DFT results

[r²SCAN] LiScCoSb (F-43m): volume = 15.0 Å³/atom
[r2SCAN+rVV10] LaInSb2 (P4/mmm): volume = 27.6 Å³/atom
[r²SCAN] RhBiAs (#14): volume = 21.0 Å³/atom
[r²SCAN] Ta₃V₄Sn (#123): volume = 16.2 Å³/atom
[r2SCAN+rVV10] Tl₂PdBr₂Cl₂ (#65): volume = 31.1 Å³/atom
[r²SCAN] BaPd₂SnAs (#139): volume = 22.6 Å³/atom
[r²SCAN] Ni₁₅AlSi₄ (#123): volume = 10.5 Å³/atom
[r²SCAN] Sc₃RhIn₃Ge₂ (#189): volume = 19.8 Å³/atom